First-principles data

Q: What does r2SCAN+rVV10 give for an isolated slab with 6 metal-atom layers built from bulk antipolar Pbca HfO2 in the (100) orientation (H2O adsorbed on both surfaces at 1 per 26 Å² each, indexed to lattice parameters 10.0, 5.2 and 5.0 Å) (remark: not checked against measurements; sensitive to the arrangement of H; the k-mesh can miss a band edge)?
A: The VBM depth below the mean vacuum level of the two faces is 6.81 eV, the mean electron affinity of the two faces is 2.06 eV and the computed band gap (counting any surface states) is 4.76 eV.